DFT results

Task: estimate the r2SCAN+U result for MgZnMnF6 in P-31c, No. 163.
Answer: mean Mn spin magnetic moment including the spin polarization it induces 5 Bohr magnetons

Q: What does r²SCAN give for SrLaMnRuO6 in Pc?
A: The mean Mn spin magnetic moment including the spin polarization it induces is 4.44 Bohr magnetons and the mean Ru spin magnetic moment including the spin polarization it induces is 2.44 Bohr magnetons.